First-principles data

compound; symmetry; case; functional; remark; result
Au2GaSb; I-42d, #122; (110) surface, slab thickness = 11.2 Å; r2SCAN; doubtful: the cells may differ in a second way, such as a distortion that only some of them made, so their differences needn't come from the stated change; work function 4.64 eV
BaBi2S6; C2/m, #12; -; HSE06; -; volume 29.9 Å³/atom
Pd3Au8; C2/m, #12; -; PET-MAD-S 1.6 (machine-learned potential); -; lowest optical phonon at the zone centre (negative if imaginary) 42.01 cm⁻¹
Fe2GeO5; Cmcm; (001) surface, 4.7 Å film; PBEsol; -; work function 5.52 eV
Ti3Ru2; P4/mmm, #123; (101) surface, slab thickness = 6.0 Å; PBEsol; -; surface energy 2.87 J/m2
BaIrRh2In4; R-3m, #166; (10-10) surface, slab thickness = 5.2 Å; LDA; -; work function 3.54 eV
Pd4In3Al; P4/mmm; (110) surface, 8.9 Å film; HSE12; -; work function 4.56 eV
TaAu5; Amm2, #38; (010) surface, slab thickness = 8.4 Å; HSE06; -; computed band gap 0.00 eV
Ag2CdSiS3Se; Cm, #8; -; r2SCAN; -; computed smallest direct gap 1.368 eV
ordered In0.5Ga0.5P0.75As0.25; P3m1, #156; (11-20) surface, slab thickness = 4.0 Å; r2SCAN; -; surface energy 0.50 J/m2
BaSrBiF2; I4mm, #107; (100) surface, slab thickness = 8.2 Å; LDA; doubtful; density of states within about 0.2 eV of the Fermi level 0.343 states/eV per atom
AuAl; P4/nmm, #129; (101) surface, slab thickness = 8.8 Å; PET-OMAD-S (machine-learned potential); -; surface energy 1.24 J/m2
Cs2MnCl4Br2; I4/mmm; -; WC; doubtful: it includes the strain energy of another functional's geometry; formation energy -1.65 eV/atom
Lu2GeSiO7; Cm, #8; neutral O vacancy (site 3 of 5), 33-site supercell, all Δμ = 0 relative to the elemental phases; BLYP+D3; doubtful: it includes the strain energy of another functional's geometry; formation energy 3.44 eV
Pd6NiIn5; Immm, #71; (001) surface, slab thickness = 6.5 Å; r2SCAN; doubtful; work function 4.33 eV
SrIn5; F-43m, #216; -; r2SCAN; -; lattice constant a 8.811 Å
ordered Sn0.2Ge0.8Se0.8Te0.2; Cm, #8; neutral Ge vacancy (site 4 of 4), 30-site supercell, all Δμ = 0 relative to the elemental phases; HSE06; doubtful: it includes the strain energy of another functional's geometry; formation energy -0.17 eV
UNiSb2; P4/nmm, #129; (101) surface, slab thickness = 7.7 Å; MACE-MPA-0 (machine-learned potential); -; surface energy 0.81 J/m2
La3RhSe2; I4/mmm, #139; (100) surface, slab thickness = 8.5 Å; PBEsol; -; work function 2.89 eV
ZrS2; -; Se atom occupying a S lattice site in a sheet, 3.12% Se doping; HSE06; -; "computed widest gap near the Fermi level 1.997 eV; computed gap between filled and empty levels 1.997 eV"
Cs3LaI6; P42/m; Se substituting for I (5-fold site), 1 in 24; HISS; -; "computed gap between filled and empty levels 2.370 eV; net spin moment of the cell 1 μB; largest spin moment on one atom 0.719 μB"
ordered Ba0.5Sr0.5Zr0.5Ti0.5O3; F-43m, #216; -; PBEsol; doubtful; hole mass (harmonic mean over directions) 1.189 m_e
Fe2Co; P-6m2, #187; Pd atom occupying a Co lattice site, on 1 of 18 sublattice sites; PBEsol; doubtful: the cells may be in different spin or electronic states, so their differences needn't come from the stated change; substitution energy 0.54 eV
WMn4Ru; F-43m, #216; Mo atom occupying a W lattice site, on 1 of 4 sublattice sites; r2SCAN; -; substitution energy 0.03 eV
MgZrZn2; P4/mmm, #123; (110) surface, slab thickness = 8.7 Å; r2SCAN; -; "mean distance to the nearest neighbour 2.801 Å; distance between the film's outermost nuclei 7.187 Å; shortest distance between two atoms 2.779 Å"
TiAgCuAl9; P4mm; Sn substituting for Al (next to 8 Al, 2 Cu and 2 Ti), 1 in 36; PET-OMAD-S (machine-learned potential); -; substitution energy 0.66 eV
delafossite PtCoO2; -; Ag atom occupying a Pt lattice site, on 1 of 7 sublattice sites; PBEsol; -; substitution energy 0.75 eV
AgAl; R-3m; Sn substituting for Al (next to 3 Ag and 9 Al), 1 in 16; HSE06; -; substitution energy 0.72 eV
CsScMnBr6; P312, #149; (11-20) surface, slab thickness = 3.4 Å; PBEsol; -; largest spin moment on one atom 4.253 μB
Y4CuIn; P21/m; (001) surface, 8.4 Å film; PBEsol; -; work function 3.75 eV
Co2CuSn4; R-3m, #166; -; HSE06; -; density of states within about 0.2 eV of the Fermi level 0.383 states/eV per atom
Mg2NiCu; Fm-3m, #225; -; optB88-vdW; -; density of states within about 0.4 eV of the Fermi level 0.433 states/eV per atom